Calculated properties

cyclo[CCCHCHCHCH]* -> cyclo[CCCCHCHCH]* + H* on Al-terminated Al₃Ti(110)
functional: rev-vdW-DF2
C-H distance in the transition state (breaking bond): 1.50 Å
magnitude of the transition state's imaginary frequency (rigid slab): 918 cm-1
net Bader charge on the adsorbate in the transition state: -2.88 e
zero-point correction to the forward barrier: -0.22 eV

reaction Mo((CH3)3CN)2(N(CH3)2)2* + O* → Mo((CH3)3CN)2(CH3NCH2)(N(CH3)2)* + OH* on Mo(111)
functional: rev-vdW-DF2
C-H distance in the transition state (breaking bond): 1.43 Å
H-O distance in the transition state (forming bond): 1.28 Å
magnitude of the transition state's imaginary frequency (rigid slab): 1385 cm-1
net Bader charge on the adsorbate in the transition state: -2.89 e
zero-point correction to the forward barrier: -0.11 eV

the reaction CH2CHCC* → CHCHCC* + H* on Si-terminated PtSi(011) (axes b < a < c)
functional: rev-vdW-DF2
C-H distance in the transition state (breaking bond): 1.56 Å
magnitude of the transition state's imaginary frequency (rigid slab): 1027 cm-1
net Bader charge on the adsorbate in the transition state: -1.45 e
zero-point correction to the forward barrier: -0.18 eV

CH₂CHC(O)CHCHCHCH(a) → CH₂CHC(O)CHCHCHC(a) + H(a) on the Ni(111) facet
functional: rev-vdW-DF2
remark: close to its periodic image, so may depend on the cell's size
C-H distance in the transition state (breaking bond): 1.77 Å
magnitude of the transition state's imaginary frequency (rigid slab): 707 cm-1
net Bader charge on the adsorbate in the transition state: -1.16 e
zero-point correction to the forward barrier: -0.14 eV

the reaction CCHCCHCHO* + O* → CCHCCHCO* + OH* on Ru(0001)
functional: rev-vdW-DF2
C-H distance in the transition state (breaking bond): 1.50 Å
H-O distance in the transition state (forming bond): 1.28 Å
magnitude of the transition state's imaginary frequency (rigid slab): 1480 cm-1
net Bader charge on the adsorbate in the transition state: -1.97 e
zero-point correction to the forward barrier: -0.17 eV

the reaction CH3NC(CH3)NCH* → CH2NC(CH3)NCH* + H* on Al/Co-terminated CoAl(110)
functional: rev-vdW-DF2
C-H distance in the transition state (breaking bond): 1.52 Å
magnitude of the transition state's imaginary frequency (rigid slab): 834 cm-1
net Bader charge on the adsorbate in the transition state: -1.48 e
zero-point correction to the forward barrier: -0.16 eV

the reaction CH2CHC* → CHCHC* + H* on Si-terminated C54-TiSi2(111)
functional: rev-vdW-DF2
C-H distance in the transition state (breaking bond): 1.72 Å
magnitude of the transition state's imaginary frequency (rigid slab): 986 cm-1
net Bader charge on the adsorbate in the transition state: -2.66 e
zero-point correction to the forward barrier: -0.18 eV

the reaction cyclo[CCH2CH2CH(O)CHCH2CH2CH]* + O* → cyclo[CCH(O)CH2CH2CCHCH2CH2]* + OH* on Rh(111)
functional: rev-vdW-DF2
C-H distance in the transition state (breaking bond): 1.53 Å
H-O distance in the transition state (forming bond): 1.41 Å
magnitude of the transition state's imaginary frequency (rigid slab): 1487 cm-1
net Bader charge on the adsorbate in the transition state: -1.24 e
zero-point correction to the forward barrier: -0.14 eV

the reaction CHCHCHC* → CCHCHC* + H* on Co(0001)
functional: rev-vdW-DF2
C-H distance in the transition state (breaking bond): 1.66 Å
magnitude of the transition state's imaginary frequency (rigid slab): 767 cm-1
net Bader charge on the adsorbate in the transition state: -1.03 e
zero-point correction to the forward barrier: -0.12 eV

the reaction CH3C* → CH2C* + H* on Si-terminated Mo3Si(110)
functional: rev-vdW-DF2
C-H distance in the transition state (breaking bond): 1.65 Å
magnitude of the transition state's imaginary frequency (rigid slab): 816 cm-1
net Bader charge on the adsorbate in the transition state: -1.36 e
zero-point correction to the forward barrier: -0.12 eV

reaction NiCp(NO)* → Ni(cyclo[CCHCHCHCH])(NO)* + H* on Ni-terminated δ-Ni2Si(100) (axes b < a < c)
functional: rev-vdW-DF2
C-H distance in the transition state (breaking bond): 1.90 Å
magnitude of the transition state's imaginary frequency (rigid slab): 503 cm-1
net Bader charge on the adsorbate in the transition state: -0.88 e
zero-point correction to the forward barrier: -0.22 eV

reaction Ir(EtCp)(chd)* + O* → Ir(cyclo[CH2CHCHCHCHCH])(EtCp)* + OH* on Ir(111) precovered with 7.4 O per nm², 1.61 nm² cell, chd: 1,3-cyclohexadiene
functional: rev-vdW-DF2
remark: the barrier may be too high, as the path starts above the reactants' lowest state
C-H distance in the transition state (breaking bond): 1.20 Å
H-O distance in the transition state (forming bond): 1.50 Å
magnitude of the transition state's imaginary frequency (rigid slab): 229 cm-1
net Bader charge on the adsorbate in the transition state: 0.10 e
zero-point correction to the forward barrier: -0.09 eV

CH₃CCH₂(a) → CH₂CCH₂(a) + H(a) on the Cu(111) facet
functional: rev-vdW-DF2
C-H distance in the transition state (breaking bond): 1.72 Å
magnitude of the transition state's imaginary frequency (rigid slab): 992 cm-1
net Bader charge on the adsorbate in the transition state: -0.53 e
zero-point correction to the forward barrier: -0.17 eV

the reaction HCOO* → CO2* + H* on W(110)
functional: rev-vdW-DF2
C-H distance in the transition state (breaking bond): 1.67 Å
magnitude of the transition state's imaginary frequency (rigid slab): 782 cm-1
net Bader charge on the adsorbate in the transition state: -1.40 e
zero-point correction to the forward barrier: -0.16 eV

CH₂CC_ads → CHCC_ads + H_ads on aluminum-terminated Al₃Ta(110)
functional: rev-vdW-DF2
C-H distance in the transition state (breaking bond): 1.66 Å
magnitude of the transition state's imaginary frequency (rigid slab): 1071 cm-1
net Bader charge on the adsorbate in the transition state: -3.04 e
zero-point correction to the forward barrier: -0.15 eV

the reaction Nb(CH3)* → Nb(CH2)* + H* on Si-terminated NbSi2(10-12)
functional: rev-vdW-DF2
remark: the barrier may be too low, as DFT didn't follow the whole path
C-H distance in the transition state (breaking bond): 1.80 Å
magnitude of the transition state's imaginary frequency (rigid slab): 723 cm-1
net Bader charge on the adsorbate in the transition state: 0.02 e
zero-point correction to the forward barrier: -0.10 eV

the reaction cyclo[CH2CH2CH2CH2CH]* → cyclo[CH2CH2CH2CHCH]* + H* on Al/Rh-terminated RhAl(110)
functional: rev-vdW-DF2
C-H distance in the transition state (breaking bond): 1.35 Å
magnitude of the transition state's imaginary frequency (rigid slab): 267 cm-1
net Bader charge on the adsorbate in the transition state: -0.10 e
zero-point correction to the forward barrier: -0.11 eV

CH₃NH* → CH₂NH* + H* on Si/Ti-terminated Ti₅Si₃(0001)
functional: rev-vdW-DF2
remark: the program warned about an electronic state
C-H distance in the transition state (breaking bond): 1.66 Å
magnitude of the transition state's imaginary frequency (rigid slab): 844 cm-1
net Bader charge on the adsorbate in the transition state: -1.07 e
zero-point correction to the forward barrier: -0.15 eV

reaction (EtCp)* → cyclo[C(CHCH3)CHCHCHCH]* + H* on Al/Ni-terminated NiAl(110)
functional: rev-vdW-DF2
C-H distance in the transition state (breaking bond): 1.78 Å
magnitude of the transition state's imaginary frequency (rigid slab): 228 cm-1
net Bader charge on the adsorbate in the transition state: -0.93 e
zero-point correction to the forward barrier: -0.19 eV

H-elimination step cyclo[C(CH₂)CCHCHCH]* → cyclo[C(CH)CCHCHCH]* + H* on an Al₃Sc(111) slab with Al/Sc termination
functional: rev-vdW-DF2
C-H distance in the transition state (breaking bond): 1.67 Å
magnitude of the transition state's imaginary frequency (rigid slab): 855 cm-1
net Bader charge on the adsorbate in the transition state: -2.75 e
zero-point correction to the forward barrier: -0.17 eV

CH₃CH(CH₃)N* → CH₃C(CH₃)N* + H* on Ni/Si-terminated NiSi(111)
functional: rev-vdW-DF2
C-H distance in the transition state (breaking bond): 1.50 Å
magnitude of the transition state's imaginary frequency (rigid slab): 694 cm-1
net Bader charge on the adsorbate in the transition state: -1.47 e
zero-point correction to the forward barrier: -0.16 eV

the reaction CH3C(CH)O* → CH3C(C)O* + H* on Al-terminated RuAl(100)
functional: rev-vdW-DF2
remark: a much lower path may exist
C-H distance in the transition state (breaking bond): 1.71 Å
magnitude of the transition state's imaginary frequency (rigid slab): 370 cm-1
net Bader charge on the adsorbate in the transition state: -2.24 e
zero-point correction to the forward barrier: -0.10 eV